First-principles data

cubic CsPbBr3 (Pm-3m) was studied in GW (G0W0 from PBE), where its calculated min. direct gap equals 2.473 eV.

YSc2In2N5 (Immm) (+1.6% biaxial strain in the (001) plane) was studied in rev-vdW-DF2, where its calculated min. direct gap equals 0.932 eV.

ordered Ga0.75Sc0.125In0.125N (R-3m) was studied in r2SCAN+rVV10, where its calculated min. direct gap equals 1.373 eV.

tetrarooseveltite (BiAsO4) (+1% biaxial strain in the (001) plane) was studied in DFT-PBE, where its calculated min. direct gap equals 2.834 eV.